Calculated properties

According to transition-state theory on ωB97M-V//r2SCAN+rVV10, the reaction C2H2N3* + H2 → triazole + H* at a full inhibitor layer of 1,2,4-triazole (bound by triazole + OH* → C2H2N3* + H2O; 3.4 per nm²) on amorphous SiO2 with 4.1×10¹⁴ OH/cm² (1.45 nm² cell, gas at 10 Pa) (remark: r2SCAN+rVV10 missed its lab check on layers' densities and losses; one patch of a glass that a learned potential made; the slab has a lower form) has a Arrhenius activation energy of the reaction from the adsorbed state (250 °C) of 1.55 eV, a log10 of the rate constant of the reaction from the adsorbed state in s⁻¹ (250 °C) of -4.4, a log10 of the reverse rate constant in s⁻¹ (250 °C) of -1.2, a Arrhenius activation energy of desorption of the gaseous product (250 °C) of 0.65 eV, a log10 of the rate constant of desorption of the gaseous product in s⁻¹ (250 °C) of 10.0 and a log10 of the reaction probability per collision (250 °C) of -17.6.
At the transition-state theory on ωB97M-V//r2SCAN+rVV10 level, the reaction N-H* + HfCp(OMe)3 → N-Hf(C5H5)(OMe)2* + MeOH (HfCp(OMe)3 = (cyclopentadienyl)trimethoxohafnium) on a-Si3N4 with an areal density of 4.3 per nm² for NH2 and 4.3 per nm² for NH (1.16 nm² cell, gas at 10 Pa) (remark: r2SCAN+rVV10 missed its lab check on sticking probabilities; its edge-sharing tetrahedra may be unusually reactive; one patch of a glass that a learned potential made; the slab has a lower form) shows a Arrhenius activation energy of the reaction from the adsorbed state (250 °C) of 0.74 eV, a log10 of the rate constant of the reaction from the adsorbed state in s⁻¹ (250 °C) of 6.1, a log10 of the reverse rate constant in s⁻¹ (250 °C) of 12.5 and a log10 of the reaction probability per collision (250 °C) of -3.7.